Computed values

With r2SCAN meta-GGA, we obtain for an O atom (bonded to 1 In and 3 Zn; to 3 Zn without the defect; 2.45 Å from the defect) at interstitial H (charge -1; as H on metal; nearest metals Zn at 1.6 Å, Zn at 1.7 Å, Zn at 2.8 Å, Zn at 3.1 Å and Zn at 3.2 Å) in amorphous In-Zn-O with In:Zn = 1:3 (remark: such values missed their lab check; a learned potential made the glass; usually not the lowest form at this charge; includes a lasting rearrangement of the glass) a C_Q (e²qQ/h) of ¹⁷O of 2.39 MHz and an electric-field-gradient (EFG) asymmetry η of 0.81. With r2SCAN+rVV10//rev-vdW-DF2, we obtain for the reaction MoO2Cl2(g) + 5/3 BH3(g) → Mo(s) + 2/3 BCl3(g) + BH2OH(g) + H2O(g) (remark: this method missed its lab check, putting depositions too far uphill) an electronic energy of reaction of -2.70 eV, a free energy of reaction, ΔG<sub>r</sub>, at 200 °C and a partial pressure of 1 bar for each gas of -2.38 eV, a free energy of reaction, ΔG<sub>r</sub>, at 300 °C and a partial pressure of 1 bar for each gas of -2.37 eV and a free energy of reaction, ΔG<sub>r</sub>, at 400 °C and a partial pressure of 1 bar for each gas of -2.35 eV. Calculations on Pt_5 adsorbed on pristine rutile TiO<sub>2</sub>(110) (lowest form found, unreacted with the surface) with r2SCAN+rVV10 (remark: this method missed its lab check; depends on the slab's thickness) yield a binding energy per atom relative to isolated adatoms (positive = bound) of 1.71 eV, an adatom detachment energy (one atom, final state an isolated adatom) of 2.31 eV, a formation energy per atom with respect to bulk metal of 1.83 eV, a per-atom atomization energy of the supported cluster, to free atoms and the bare surface of 4.28 eV and a splitting energy into 3-atom + 2-atom adsorbed clusters of 2.84 eV. With r2SCAN-D4//ωB97X-D3(BJ), we obtain for the gas-phase dissociative ionization e⁻ + TeCl(NEt2) → TeCl + NEt2⁺ (rearranged) + 2 e⁻ (remark: not checked against measurements) a thermodynamic threshold (T = 0 K) of 7.03 eV. Calculations on an O atom (bonded to 2 In and 1 Zn; 2.75 Å from the defect) at interstitial H (charge -1; as H on metal; nearest metals Zn at 1.7 Å, In at 2.1 Å, In at 2.2 Å, In at 3.0 Å and In at 3.0 Å) in amorphous In-Zn oxide (In:Zn = 2:1) with r2SCAN meta-GGA (remark: such values missed their lab check; a learned potential made the glass; usually not the lowest form at this charge) yield a C_Q (e²qQ/h) of ¹⁷O of 4.69 MHz and an electric-field-gradient (EFG) asymmetry η of 0.73. With r2SCAN + T-matrix and Boltzmann transport, we obtain for a vanadium-for-Al substitution in corundum (Al<sub>2</sub>O<sub>3</sub>) (charge +2, no free-carrier scattering, 1e20 defects/cm³) (remark: this method missed its lab check on dopants that give free carriers; the defect's scattering is probably a little low) a 300 K lattice thermal conductivity k<sub>⊥c</sub> of 31.9 W m⁻¹ K⁻¹ and a phonon thermal conductivity parallel to the c-axis at T = 300 K of 33.3 W m⁻¹ K⁻¹. Calculations on a La-for-Hf substitution adjacent to a La-for-Hf substitution in baddeleyite-type HfO<sub>2</sub> (charge -1, spin 1/2, about C1 symmetry, nucleus: Hf with 7 O at 2.05 to 2.24 Å, 2.15 Å from the atom with the most spin) with r2SCAN on HSE06 geometries (remark: this charge is never the stable one) yield a N↑ − N↓ in the atom's Voronoi cell of -0.013 electrons. Calculations on the band of the bend of OH bonded to Si (mixed with the Si-O stretch of OH bonded to Si; motion of the slab's own bonds; one mode per cell) at the reacting site before the step O-H* + Ir(EtCp)(cod) → O-Ir(cod)* + EtCpH (cod = 1,5-cyclooctadiene) on α-cristobalite SiO2(101) with 4.9 single silanols per nm² (1.6 nm² cell) with DFT (PBEsol) (remark: not checked against measurements; rough, from few k-points) yield a sum of the two in-plane components of the infrared intensity per cell of 110 km/mol. With CCSD(T)//ωB97X-D3(BJ), we obtain for the gas-phase ion-pair formation e⁻ + SiCl3(OtBu) → SiCl3⁻ + OtBu⁺ (rearranged) + e⁻ (remark: not checked against measurements) a thermodynamic threshold (T = 0 K) of 8.22 eV. Calculations on isolated Cu_ad on Al(111) (biaxial tension, ε = 1.5%) with transition-state theory on PBEsol with r2SCAN+rVV10's prefactor (remark: not checked against measurements; the prefactor is assumed, and may be tenfold off) yield a site-exchange rate per path with a top-layer atom, 25 °C of 560000 s⁻¹, a site-exchange rate per path with a top-layer atom, 100 °C of 1.2e+07 s⁻¹, a site-exchange rate per path with a top-layer atom, 250 °C of 4.3e+08 s⁻¹ and a site-exchange rate per path with a top-layer atom, 400 °C of 3.1e+09 s⁻¹. With r2SCAN on r2SCAN+rVV10 geometries, we obtain for a surface Cu atom (bonded to 2 H and O, and to C of the adsorbate; 0.7 Å below the adsorbate-free surface's top heavy atom) beside reacted AlEt3 (split into C4H10Al (on Cu and O) and C2H5O (with O from the slab, with no bond to the surface)) on bare Cu2O(111) (coverage 0.81 per nm²) (remark: another termination may be more stable; the surface is metastable, as it has a lower form; other products may be lower) a ground-state Bader charge of Cu of 0.53 e and a Bader charge of Cu with the core hole (hole charge included) of 1.07 e. Calculations on a single Zn-for-Si substitution 0.5 Å deep in the Si/Ti-terminated C54-TiSi<sub>2</sub>(131) slab (axes a < b < c) with BEEF-vdW on rescaled rev-vdW-DF2 geometries (remark: the same calculation in rev-vdW-DF2 missed its lab check on pure metals) yield an E<sub>sub</sub> (Zn replacing Si, solid Zn and Si as references) of 0.45 eV and an impurity segregation energy, E(this site) − E(same site type 4.6 Å deep) of -0.69 eV. Calculations on interstitial Sb in amorphous Ru<sub>37</sub>Ta<sub>37</sub>N<sub>26</sub> (relaxed from the largest voids, mean over sites) with RPBE on r2SCAN geometries (remark: not checked against measurements; a learned potential made the glass) yield an E<sub>sol</sub> vs. bulk Sb of 0.98 eV. With transition-state theory on PBEsol, we obtain for a single Mo adatom on Pt(111) under 1.5% of biaxial tension (remark: not checked against measurements; the prefactor is assumed, and may be tenfold off) a site-exchange rate per path with a top-layer atom, 25 °C of 0.00031 s⁻¹, a site-exchange rate per path with a top-layer atom, 100 °C of 0.57 s⁻¹, a site-exchange rate per path with a top-layer atom, 250 °C of 3000 s⁻¹ and a site-exchange rate per path with a top-layer atom, 400 °C of 340000 s⁻¹. Calculations on vacancy-mediated migration of Mo in vanadium aluminum carbide (V<sub>2</sub>AlC) (space group P6<sub>3</sub>/mmc) (on Al's site, paired with a vacancy of Al) with r2SCAN meta-GGA (remark: not checked against measurements) yield a solute–vacancy binding energy (positive = attractive) of -0.02 eV. Calculations on perovskite SrHfO3 with 1 Bi for Sr and 1 Li for Sr in 8 formula units (lowest arrangement found, stress-free, space group Pm, pseudocubic axes a ≤ b ≤ c) with DFT-LDA (remark: the same calculation in PBEsol on the r2SCAN+rVV10 structure missed its lab check) yield an optical dielectric constant ε<sub>opt</sub> (E ∥ a) of 4.66, an ε^∞_bb of 4.59 and an optical-frequency dielectric constant for E ∥ c of 4.62. Calculations on the reaction Si-CH3 + HBr → Si-Br + CH4 of one molecule with one Si-CH3 bond in porous OSG (SiCOH) with CH3/Si = 2/3 (Si<sub>27</sub>C<sub>18</sub>O<sub>45</sub>H<sub>54</sub> cell) (at one 1.84 Å bond picked as typical, with the attacked Si bonded to 3 O and 1 C, and the leaving C to 3 H and 1 Si at angles of 110°, 111° and 112° to the bond, before the molecule comes) with r2SCAN+rVV10 (remark: the glass is a bond-switching model) yield a Bader atomic charge Q of the attacked silicon centre of 3.16 e and a Bader charge q(C) of the leaving atom of -0.73 e. Calculations on an O atom (bonded to 1 In, 2 Ga and 1 Zn at 1.89 to 2.14 Å) in amorphous mixed oxide of indium, gallium and zinc in the atomic proportions 3:2:1 (defect-free, quenched sample 5) with HSE06 on r2SCAN geometries (remark: such values missed their lab check; a learned potential made the glass) yield a C_Q (e²qQ/h) of ¹⁷O of 2.94 MHz. Calculations on dissociation of adsorbed HCOOH into adsorbed HCO and OH on Rh(211) with 1.7 ethylcyclopentadienyl (EtCp) per nm² already adsorbed (1.78 nm² cell) with optB88-vdW//rev-vdW-DF2 (remark: not checked against measurements) yield a reaction energy for separately adsorbed reactants and products of -0.56 eV. With HSE06 on r2SCAN geometries, we obtain for an In atom (bonded to 5 O at 2.09 to 2.23 Å) in amorphous In-Ga-O with In:Ga = 3:1 (defect-free, quenched sample 5) (remark: such values missed their lab check, which had only other elements; a learned potential made the glass) a ¹¹⁵In quadrupolar coupling constant C_Q of 128 MHz. With r2SCAN meta-GGA, we obtain for Cd on Ga's site next to Zn on Ga's site in zinc-blende GaP (space group F-43m) (in its lowest form at each charge) (remark: the pair may not be bound; not checked against measurements) a lowest principal value of the force dipole tensor at defect charge q = -2, Fermi level at the top of the valence band (positive when it dilates the crystal) of 4.4 eV, a middle principal elastic dipole moment at charge -2, Fermi level at VBM (sign convention: positive expands the crystal) of 4.4 eV and a P<sub>1</sub> in the -2 charge state for E<sub>F</sub> = E<sub>v</sub> (elastic dipole principal values ordered P<sub>1</sub> ≥ P<sub>2</sub> ≥ P<sub>3</sub>, positive for dilatation of the crystal) of 4.8 eV. With r2SCAN meta-GGA, we obtain for a Nb-for-Mg substitution in periclase (MgO) (net spin 2 μB at charge +1 and 3 μB at charge 0) (remark: such values missed their lab check) a lattice relaxation energy in charge state +1, starting from the relaxed structure of charge state 0 of 1.19 eV, a Huang–Rhys factor on the q = +1 potential energy surface, starting from the q = 0 structure of 15, an effective mode energy in charge state +1, one-dimensional +1/0 configuration coordinate of 78 meV, a lattice relaxation energy in charge state 0, starting from the relaxed structure of charge state +1 of 1.23 eV, a Huang–Rhys factor on the q = 0 potential energy surface, starting from the q = +1 structure of 15 and an effective mode energy in charge state 0, one-dimensional +1/0 configuration coordinate of 77 meV. Calculations on the reaction Ir(cod)Cp(g) + 33/2 O2(g) → Ir(s) + 13 CO2(g) + 3/2 H2(g) + 7 H2O(g) (cod: 1,5-cyclooctadiene) with optB88-vdW//rev-vdW-DF2 (remark: this method missed its lab check, putting depositions too far uphill) yield an electronic energy of reaction of -68.70 eV, a free energy of reaction, ΔG<sub>r</sub>, at 200 °C and a partial pressure of 1 bar for each gas of -71.05 eV, a free energy of reaction, ΔG<sub>r</sub>, at 300 °C and a partial pressure of 1 bar for each gas of -71.57 eV and a free energy of reaction, ΔG<sub>r</sub>, at 400 °C and a partial pressure of 1 bar for each gas of -72.10 eV. Calculations on the step CH<sub>3</sub>OH* → CH<sub>3</sub>O* + H* on p-cymene-precovered Ru(0001) (0.6 p-cymene/nm²) (1.59 nm² cell, cymene: p-cymene) with harmonic transition-state theory on optB88-vdW//rev-vdW-DF2 (remark: the same calculation in rev-vdW-DF2 missed its lab check on clean surfaces' barriers) yield a log10(k<sub>f</sub>/s⁻¹) at 200 °C of 7.6, a log10(k<sub>f</sub>/s⁻¹) at 300 °C of 8.5, a log10(k<sub>f</sub>/s⁻¹) at 400 °C of 9.2 and a log10 of the reverse reaction rate per site in s⁻¹ at unit coverages and 300 °C of 2.9.